Calculated properties

crystal & space group & method & remark & most negative phonon frequency [cm⁻¹] & high-frequency edge of the phonon DOS [cm⁻¹] \\
\hline
NiWO$_4$ & P2$_1$/c & r²SCAN+U & has imaginary modes & -134 & 917 \\